First-principles data

When Cr(acac)3 precursor on bare Cu(111) (adsorbed without dissociation, 0.67/nm²) is calculated with rev-vdW-DF2 (remark: partly dissociated, with a bond stretched by over 18%), the shortest adsorbate–surface Cr–Cu distance is 2.67 Å.